First-principles data

crystal & symmetry & theory & result \\
\hline
CsNO₃ & Pmmn, No. 59 & DFT-r2SCAN & minimum nitrogen–oxygen bond distance d_min 1.25 Å; minimum cesium–oxygen bond distance d_min 3.17 Å \\
Ba3Ag5 & Cmcm & DFT-r2SCAN & NN Ag–Ag separation 2.80 Å; minimum barium–silver bond distance d_min 3.45 Å \\